gaseous C5Me5H, name: pentamethylcyclopentadiene by G0W0@ωB97X-D3(BJ)//ωB97X-D3(BJ) (remark: not checked against measurements) → binding energy of occupied level 18 (counted from the highest, with levels of like energy grouped) 22.2 eV, binding energy of occupied level 19 (counted from the highest, with levels of like energy grouped) 22.8 eV, binding energy of occupied level 20 (counted from the highest, with levels of like energy grouped) 24.2 eV, binding energy of occupied level 21 (counted from the highest, with levels of like energy grouped) 26.5 eV
gaseous Hnacnac, name: N,N'-dimethyl-2,4-pentanediimine (enamine) by G0W0@ωB97X-D3(BJ)//ωB97X-D3(BJ) (remark: not checked against measurements) → binding energy of occupied level 18 (counted from the highest, with levels of like energy grouped) 21.2 eV, binding energy of occupied level 19 (counted from the highest, with levels of like energy grouped) 22.0 eV, binding energy of occupied level 20 (counted from the highest, with levels of like energy grouped) 22.8 eV, binding energy of occupied level 21 (counted from the highest, with levels of like energy grouped) 23.5 eV, binding energy of occupied level 22 (counted from the highest, with levels of like energy grouped) 24.4 eV, binding energy of occupied level 23 (counted from the highest, with levels of like energy grouped) 27.5 eV